According to ωB97M-V//ωB97X-D3(BJ), the gas-phase ligand exchange Ir(CH2CHCHCH2)Cp + AlCl3 → Ir(CH2CHCHCH2)Cl + AlCpCl2 (remark: not checked against measurements) has an enthalpy of reaction at 298 K of 165.2 kJ/mol, a Gibbs free energy of reaction at 100 °C and 1 bar of 150.6 kJ/mol, a Gibbs free energy of reaction at 200 °C and 1 bar of 147.1 kJ/mol, a Gibbs free energy of reaction at 300 °C and 1 bar of 143.6 kJ/mol and a Gibbs free energy of reaction at 400 °C and 1 bar of 140.3 kJ/mol.
At the r2SCAN-D4//ωB97X-D3(BJ) level, the gas-phase reaction of Sn(N(CH₃)₂)4 with HI to form Sn(N(CH₃)₂)3I and HN(CH₃)₂ shows an enthalpy of reaction at 298 K of -124.2 kJ/mol.